Calculated properties

With r2SCAN+U+rVV10, we obtain for Mn2O5Sr2 [Pbam, No. 55] a net spin moment of 0.00 μB per atom.

With r2SCAN+U, we obtain for a (010)-oriented surface of Ca3O7V2 [Cmc21, No. 36] a H adsorption energy at an anion site of -0.33 eV.

With r²SCAN, we obtain for a (001)-oriented surface of Cu3Sn4 [C2/m, No. 12] a γ_surf of 0.53 J/m2.

Calculations on a (10-14)-oriented surface of HfN2Zr [R-3m, No. 166] with r²SCAN yield a work function of 2.10 eV.

Calculations on Mg2CdZn2Se5 [Imm2] with TASK yield a theoretical difference between the minimum direct gap and the fundamental gap with the TASK functional of 0.01 eV.

With r2SCAN+U, we obtain for AgCoF6 [P-1] a density of 4.45 g/cm3 and an energy relative to competing phases of 15 meV per atom.

Calculations on a (114)-oriented surface of AlPd4Si [Pnma, No. 62] with r²SCAN yield a work function of 4.81 eV.

With r2SCAN+rVV10, we obtain for Te12Th7 [P-6, No. 174] a formation energy from the elements of -1.46 eV per atom.

With r2SCAN+D4, we obtain for SSeTa4 [P4mm, No. 99] a B_0 of 83 GPa.

Calculations on InS3Sc [Cmc21, No. 36] with r²SCAN yield a density of 3.53 g/cm3, an energy relative to competing phases of 45 meV per atom and a cohesive energy per atom of 4.49 eV per atom.

Calculations on Fe3Pd4 [C2/m, No. 12] with r²SCAN yield a formation energy from the elements of -0.11 eV per atom.

Calculations on a (0001)-oriented surface of Cu3SSe3V [R3m, No. 160] with r²SCAN (remark: may be polar) yield a γ_surf of 0.64 J/m2.

With r²SCAN, we obtain for AlNiTa [Amm2, No. 38] a formation energy from the elements of -0.46 eV per atom.

With r2SCAN+rVV10, we obtain for CoLaSb2 [P4/nmm, No. 129] a density of 7.51 g/cm3, an energy relative to competing phases of 71 meV per atom and an electronic density of states at the Fermi level N(E_F) of 0.41 per eV per atom.

With r2SCAN+U, we obtain for CdFe2O9P2 [Pnma, No. 62] a rigidity modulus of 49 GPa and an elastic modulus (E) of 125 GPa.

With G0W0 from r2SCAN, we obtain for O6SbTaTi [P-1, No. 2] a smallest vertical quasi-particle gap at the G₀W₀ level with an r²SCAN reference of 4.29 eV and a r2SCAN-based G0W0 direct–fundamental gap difference of 0.04 eV.

Calculations on Cd on In's site in In4Sb3As [P-43m] with the study of a defect (r2SCAN+rVV10, against HSE06's band edges) yield a mid-gap defect formation energy in the most favourable chemical-potential limit of 0.44 eV.

Calculations on Mg2Ti2O5Cl2 [I4/mmm] with r2SCAN+rVV10 yield a net spin moment of 0.00 μB per atom.

With r²SCAN, we obtain for the (001) surface of TiMoB2 [Amm2] a DFT-r2SCAN adsorption energy of atomic fluorine of -2.55 eV.

With r²SCAN, we obtain for a (1-10)-oriented surface of Cu8Li3 [P-1, No. 2] an adsorption energy of the undissociated H2O molecule with the r²SCAN meta-GGA of -1.03 eV.

Calculations on Er2InNi2 [Cmmm, No. 65] with r²SCAN (remark: 4f moments left out) yield a net spin moment of 0.00 μB per atom.

With PET-MAD, by classical dynamics, we obtain for Al3Ca2Os [P63/mmc, No. 194] (temperature: 1500) an average coefficient of linear thermal expansion between 300 K and 1500 K from MD simulations using a universal machine-learning potential of 16.4 10⁻⁶/K.

Calculations on the (131) surface of MnNi5 [Cmmm] with RPBE yield an E_ad of H using RPBE of -0.45 eV, an E_ad of N using RPBE of -0.03 eV and a ΔE_H* − ΔE_N* (RPBE) of -0.427 eV.

Calculations on Ca3LaPd4 [Amm2, No. 38] with r²SCAN yield a formation energy from the elements of -0.75 eV per atom.